Computed values

Within r2SCAN meta-GGA, an O vacancy occupied by two H in amorphous In-Ga oxide with In:Ga = 1:5 (over 8 sampled electron-trap-capable sites, E$_{C}$ − E$_{F}$ = 0 eV) (remark: a learned potential made the glass; not checked against measurements) is found to have a fraction of sites with stable charge state +2 of 88 % and a fraction of sites with stable charge state 0 of 12 %.

an O vacancy in amorphous In-Ga-Zn oxide (In:Ga:Zn = 3:2:1) (29 sampled sites that can trap electrons, Fermi level at the conduction band minimum) was studied in HSE06 (relaxed in HSE06) (remark: a learned potential made the glass; not checked against measurements), where its fraction of sites with stable charge state +2 equals 72 % and its fraction of sites with stable charge state 0 equals 28 %.